According to HSE06, rock-salt SnSe (Fm-3m, no. 225) has a calculated ε(lowest unoccupied) − ε(highest occupied) of 0.060 eV.